Formula  Space group  System  Theory  Remark  Result
bare ruthenium(0001)  -  reaction [C3H8N]* + HfCl4 → Cl* + [C3H8N]HfCl3* at a full inhibitor layer of trimethylamine (bound by NMe3 → C3H8N* + ½ H2; 3.2 per nm²), in-plane cell area 1.57 nm²  r2SCAN+rVV10  not checked against measurements; the top may be a constrained point on the way into the layer  transition-state energy (relative to the separated reactants) -0.20 eV
Si0.5Ge0.5(100)-(2×1), with one H on each dimer atom versus amorphous SiO2 with 4.1 OH per nm²  -  initial uptake of Mo(CO)6 with no inhibitor, precursor at 10 Pa  transition-state theory on optB88-vdW//r2SCAN+rVV10 (no better than guessing on published processes)  r2SCAN+rVV10 missed its lab check on sticking probabilities; first steps on ideal surfaces, not a film's selectivity; one patch of a glass that a learned potential made; the slab has a lower form; this approach missed its lab check on selectivity  log10 of the uptake rate on H-terminated SiGe over that on SiO2 (150 °C) -6.2; log10 of the uptake rate on H-terminated SiGe over that on SiO2 (250 °C) -4.7; log10 of the uptake rate on H-terminated SiGe over that on SiO2 (350 °C) -3.8
polar orthorhombic Hf0.5Zr0.5O2 (space group 29) with a cation-site Ti fraction of 9.38%  -  stress-free, single Zr15Hf14Ti3O64 special quasirandom structure, collective polarization reversal through the nonpolar tetragonal intermediate  DFT (PBEsol)  not checked against measurements  switching barrier 54.7 meV per formula unit; energy of the reversed state relative to the start, with the dopants left in place 4.1 meV per formula unit; spontaneous polarization (half the charge switched along c) 52.6 μC/cm²
amorphous In-Zn oxide (In:Zn = 1:2)  -  O atom (bonded to 1 In and 3 Zn; 2.71 Å from the defect) at interstitial H (charge -1; as a hydroxyl; nearest metals Zn at 2.5 Å, Zn at 2.5 Å, In at 2.5 Å, Zn at 2.6 Å and Zn at 2.8 Å)  DFT (r2SCAN)  not checked against measurements; a learned potential made the glass; metals trap two of the electrons, and in HSE06 such forms are almost never as stable as charge +1; without the cell's charged background, about 0.2 eV higher per unit of positive charge; with the core hole its sign may differ  initial-state O 1s binding-energy shift (relative to its element's mean in the defect-free film) 0.17 eV; initial-state O 1s binding-energy shift (relative to the same atom without the defect) -0.06 eV
layer of H adatoms on the (211) surface of Rh  -  slab cell with a surface area of 1.07 nm²  optB88-vdW//rev-vdW-DF2  -  mean formation energy per adsorbate (20.6 per nm², against H2(g)) -0.35 eV; mean formation energy per adsorbate (22.5 per nm², against H2(g)) -0.31 eV; mean formation energy per adsorbate (23.4 per nm², against H2(g)) -0.29 eV
reaction Ru(tmm)(CO)3* → Ru(CH2C(CH)CH2)(CO)3* + H* on Ru/Si-terminated CsCl-type RuSi(110)  -  tmm: trimethylenemethane  RPBE//rev-vdW-DF2  the barrier may be too low, as DFT didn't follow the whole path; the reactant is unbound in this method, so this means little  activation barrier from the adsorbed reactant 1.24 eV
one Ti atom on unsupported monolayer h-BN with one missing N atom  -  -  HSE06+rVV10 on r2SCAN+rVV10 geometries  the same calculation in r2SCAN+rVV10 missed its lab check; a lower state that displaces an atom of the sheet isn't counted  binding energy (at its deepest site, against the free atom, positive if bound) 2.80 eV; energy relative to an adatom on the pristine sheet (at its deepest site) -2.10 eV
amorphous HfO2 with 6.7×10¹⁴ OH/cm²  -  ethanethiol adsorbed, in-plane cell area 1.19 nm²  transition-state theory on HSE06-D3(BJ)//r2SCAN+rVV10  not checked against measurements; one patch of a glass that a learned potential made  Arrhenius activation energy of molecular desorption (250 °C) 0.95 eV; log10 of the rate constant of molecular desorption in s⁻¹ (150 °C) 5.5; log10 of the rate constant of molecular desorption in s⁻¹ (250 °C) 7.7; log10 of the rate constant of molecular desorption in s⁻¹ (350 °C) 9.2; log10 of the rate constant of molecular desorption in s⁻¹ (450 °C) 10.2
Ir  Fm-3m, no. 225  F hopping between interstitial positions  r2SCAN + harmonic transition-state theory  not checked against measurements; most of the impurity would be trapped at vacancies, so a measured diffusivity would be lower  log10 of the diffusivity in m²/s (100 °C) -27.3; log10 of the diffusivity in m²/s (400 °C) -17.8; log10 of the diffusivity in m²/s (800 °C) -13.4; activation energy of diffusion (Arrhenius slope at 400 °C) 1.58 eV; log10 of the diffusion prefactor D0 in m²/s (400 °C) -6.0
non-crystalline Ga-Zn oxide of metal composition Ga:Zn = 1:2  -  O atom (bonded to 1 Ga and 2 Zn; 3.47 Å from the defect) at interstitial H (charge -1; as a hydroxyl; nearest metals Zn at 2.5 Å, Zn at 2.7 Å, Zn at 2.8 Å, Ga at 2.9 Å and Ga at 3.0 Å)  DFT (r2SCAN)  such values missed their lab check; a learned potential made the glass; it may ionize in a larger cell; metals trap two of the electrons, and in HSE06 such forms are almost never as stable as charge +1  quadrupole coupling C_Q of ¹⁷O 4.54 MHz; field-gradient asymmetry η 0.64
gas-phase dissociative ionization e⁻ + Si(OH)(OEt) → Si(OEt)⁺ + OH + 2 e⁻  -  -  ωB97M-V//ωB97X-D3(BJ)  not checked against measurements  thermochemical threshold energy at 0 K 11.29 eV
amorphous Si3N4 film surface with NH2 and NH site densities of 4.3 and 4.3 nm⁻², respectively  -  reaction [CH3O3S]* + Ru(tmm)(CO)3 → [CH3O3S]Ru(tmm)(CO)2* + CO (Ru(tmm)(CO)3 = tricarbonyl(trimethylenemethane)ruthenium) at a full inhibitor layer of methanesulfonic acid (bound by MeSO3H + NH2* → CH3SO3* + NH3; 3.4 per nm²), less one molecule per cell,, in-plane cell area 1.16 nm²  HSE06-D3(BJ)//r2SCAN+rVV10  not checked against measurements; an unconfirmed saddle; its edge-sharing tetrahedra may be unusually reactive; one patch of a glass that a learned potential made; the slab has a lower form  transition-state energy (relative to the separated reactants) 1.23 eV; activation barrier (from the adsorbed state) 1.94 eV